BeCdS2 (space group I-42d) was studied in an estimate of the branch point (r2SCAN), where its branch-point energy relative to the valence band maximum equals 1.63 eV.

Within an estimate of the branch point (r2SCAN+rVV10), Pb2TeSe (space group R-3m) is found to have a branch-point energy relative to the valence band maximum of 0.21 eV.

Within an estimate of the branch point (r2SCAN), Mg3Ga2Se6 (space group R3) is found to have a branch-point energy relative to the valence band maximum of 1.29 eV.

Cd4TeS3 (space group R3m) was studied in an estimate of the branch point (r2SCAN), where its branch-point energy relative to the valence band maximum equals 0.34 eV.

In7GaP8 (space group F-43m) was studied in an estimate of the branch point (r2SCAN+rVV10), where its branch-point energy relative to the valence band maximum equals 0.51 eV.

zinc-blende gallium arsenide (space group F-43m) was studied in an estimate of the branch point (r2SCAN+rVV10), where its branch-point energy relative to the valence band maximum equals 0.25 eV.

Within an estimate of the branch point (r2SCAN+rVV10), Ga2InN3 (space group Cm) is found to have a branch-point energy relative to the valence band maximum of 1.47 eV.

Within an estimate of the branch point (r2SCAN), SrGa2As2O7 (space group Pnma) is found to have a branch-point energy relative to the valence band maximum of 1.62 eV.

SnGe7Te8 (space group R3m) was studied in an estimate of the branch point (r2SCAN+rVV10), where its branch-point energy relative to the valence band maximum equals -0.49 eV.

Within an estimate of the branch point (r2SCAN+rVV10), BaGeS3 (space group P21/c) is found to have a branch-point energy relative to the valence band maximum of 1.51 eV.